Computed values

RuGa4 (Im-3m, no. 229) by r2SCAN+rVV10 => ΔH_f -0.17 eV/atom
ScMgCu2 (Fm-3m, no. 225) by r2SCAN => ΔH_f -0.20 eV/atom
Ba2Ni2Cu (Cmce, no. 64) by r2SCAN => ΔH_f 0.08 eV/atom
SrTe3 (P-42_1m, no. 113) by r2SCAN+rVV10 => ΔH_f -0.94 eV/atom
CdZnInOF5 (Cmm2, no. 35) by r2SCAN+rVV10 => ΔH_f -2.42 eV/atom
Mg2BeB3CN (P3m1, no. 156) by r2SCAN => ΔH_f -0.38 eV/atom
V6CoGa (Pm-3, no. 200) by r2SCAN => ΔH_f -0.18 eV/atom
ZrMo4O14 (P-1) by rev-vdW-DF2 => ΔH_f -2.26 eV/atom
ThBiSb (I4/mmm, no. 139) by PBEsol => ΔH_f -0.68 eV/atom
HfSnC6 (P6_3mc, no. 186) by r2SCAN => ΔH_f 0.81 eV/atom
Ag2GeO3 (P4_2/n, no. 86) by r2SCAN+rVV10 => ΔH_f -0.95 eV/atom
Pd2ZnAl (Fm-3m, no. 225) by r2SCAN => ΔH_f -0.75 eV/atom
RbSn2B7N7(PF6)F4 (Pc, no. 7) by HSE06 => ΔH_f -1.98 eV/atom
Al2CTe (Pna2_1, no. 33) by HSEsol => ΔH_f -0.29 eV/atom
PdIBr (P4_2/n, no. 86) by r2SCAN => ΔH_f -0.33 eV/atom
YAgO2 (R-3m) by r2SCANh => ΔH_f -2.50 eV/atom
Mg2MnCu3Sb2As (Imm2, no. 44) by r2SCAN => ΔH_f -0.27 eV/atom
Sb4BO6(BO3) (P2_1, no. 4) by HSE06 => ΔH_f -1.66 eV/atom
MgCo2B2 (I4/mmm, no. 139) by r2SCAN => ΔH_f -0.23 eV/atom
Ra2ThAu6 (P6/mmm, no. 191) by r2SCAN => ΔH_f -0.74 eV/atom
Nb2MoSe (P4mm, no. 99) by r2SCAN => ΔH_f -0.44 eV/atom
V2NH (P-3m1) by PBEsol => ΔH_f -0.83 eV/atom
BiSbO2S (Cmc2_1, no. 36) by r2SCAN => ΔH_f -1.03 eV/atom
TaSe3 (Pnma, no. 62) by optB86b-vdW => ΔH_f -0.64 eV/atom
AlGe8Sb (R3m, no. 160) by r2SCAN+rVV10 => ΔH_f 0.00 eV/atom
Li6Ca2SnS6 (R-3, no. 148) by r2SCAN => ΔH_f -1.60 eV/atom
CuTiF6 (P2_1/c, no. 14) by r2SCAN+U+rVV10 => ΔH_f -2.86 eV/atom
SrZn2TiTaN5 (Cc, no. 9) by HSE06 => ΔH_f -0.86 eV/atom
Ti3TaS6 (R-3) by r2SCAN => ΔH_f -1.50 eV/atom
WN2H2 (P-3m1) by rev-vdW-DF2 => ΔH_f -0.29 eV/atom
BeI2 (Fdd2, no. 43) by r2SCAN => ΔH_f -0.66 eV/atom; vs measured: BeI2 (phase not stated): formation enthalpy = -188.7 kJ/mol, or -0.6519 eV/atom (298 K)
AgGaSi2As2P2 (C2, no. 5) by r2SCAN => ΔH_f -0.19 eV/atom